compound & space group & theory & calculated E$_{gap}$ [eV] \\
\hline
cubic perovskite AlBiO3 & Pm-3m & HISS & 3.49 \\